a shorted capacitor of polar (Pca21) Hf0.5Zr0.5O2 (001) between Mo(110) electrodes (8 cation planes thick, ordered alloy, bcc Mo strained to fit the film, abrupt single-domain model, polarization counted from cubic fluorite, with Ru in place of the metal of the electrode's first plane at its top interface, polarized toward the top interface, at the interface that the polarization points away from) was studied in r2SCAN+rVV10 (remark: not checked against measurements; an electrode reconstructed), where its 2D density of Hf(film)···Mo(electrode) close contacts equals 12.6 per nm², its minimum Hf(film)–Mo(electrode) interatomic distance d_min equals 2.96 Å and its mean contact distance between the film's hafnium and the electrode's molybdenum atoms equals 3.43 Å.